First-principles data

Q: What does LAK give for CoPdP (space group P4/nmm) (r2SCAN structure)?
A: The G/A (ballistic) across (001) is 0.224 ×10¹⁵ S/m², the G/A (ballistic) across (100) is 0.237 ×10¹⁵ S/m², the G/A (ballistic) across (110) is 0.221 ×10¹⁵ S/m², the G/A (ballistic) across (101) is 0.237 ×10¹⁵ S/m² and the G/A (ballistic) across (111) is 0.223 ×10¹⁵ S/m².

Task: estimate the LAK result for orthorhombic La2Zn3Ge6 (lanthanum zinc germanide) (space group Cmcm, orthorhombic) (r2SCAN structure, axes c < a < b).
Answer: G/A (ballistic) across (001) 0.171 ×10¹⁵ S/m², G/A (ballistic) across (100) 0.173 ×10¹⁵ S/m², G/A (ballistic) across (010) 0.0940 ×10¹⁵ S/m², G/A (ballistic) across (110) 0.171 ×10¹⁵ S/m², G/A (ballistic) across (101) 0.185 ×10¹⁵ S/m² and G/A (ballistic) across (011) 0.168 ×10¹⁵ S/m²

Task: estimate the GGA-PBEsol result for L21 AgAuZn2 (r2SCAN structure).
Answer: G/A (ballistic) across (001) 0.888 ×10¹⁵ S/m², G/A (ballistic) across (110) 0.868 ×10¹⁵ S/m² and G/A (ballistic) across (111) 0.899 ×10¹⁵ S/m²

Q: What does LAK give for tetragonal Pd5CdAs (palladium cadmium arsenide) (space group P4/mmm, tetragonal) (r2SCAN structure)?
A: The G/A (ballistic) across (001) is 0.517 ×10¹⁵ S/m², the G/A (ballistic) across (100) is 0.427 ×10¹⁵ S/m², the G/A (ballistic) across (110) is 0.470 ×10¹⁵ S/m², the G/A (ballistic) across (101) is 0.481 ×10¹⁵ S/m² and the G/A (ballistic) across (111) is 0.487 ×10¹⁵ S/m².

Q: What does r²SCAN give for TiP2 (space group Pnma) (r2SCAN structure, axes b < a < c)?
A: The G/A (ballistic) across (111) is 0.211 ×10¹⁵ S/m².

Task: estimate the HSE result for orthorhombic BaAl2Si2 (barium aluminum silicide) (space group Cmcm, orthorhombic) (r2SCAN structure, axes a < c < b).
Answer: G/A (ballistic) across (001) 0.0909 ×10¹⁵ S/m², G/A (ballistic) across (100) 0.139 ×10¹⁵ S/m², G/A (ballistic) across (010) 0.123 ×10¹⁵ S/m², G/A (ballistic) across (110) 0.139 ×10¹⁵ S/m², G/A (ballistic) across (101) 0.133 ×10¹⁵ S/m² and G/A (ballistic) across (011) 0.106 ×10¹⁵ S/m²

Task: estimate the RPBE result for tetragonal Ta3Be2 intermetallic (space group P4/mbm, tetragonal) (remark: not checked against measurements).
Answer: G/A (ballistic) across (001) 0.918 ×10¹⁵ S/m², G/A (ballistic) across (100) 0.692 ×10¹⁵ S/m², G/A (ballistic) across (110) 0.652 ×10¹⁵ S/m², G/A (ballistic) across (101) 0.890 ×10¹⁵ S/m², G/A (ballistic) across (111) 0.857 ×10¹⁵ S/m² and ⟨G/A⟩ in the ballistic limit, averaged over all plane normals 0.773 ×10¹⁵ S/m²

Task: estimate the LAK result for orthorhombic K2Au3 intermetallic (space group Immm, orthorhombic) (r2SCAN structure, axes a < b < c).
Answer: G/A (ballistic) across (111) 0.318 ×10¹⁵ S/m²